When gaseous Rh(hfac)(C2H4) (name: (ethylene)(hexafluoroacetylacetonato)rhodium) is calculated with ωB97X-D3(BJ), the ZPE is 3.346 eV.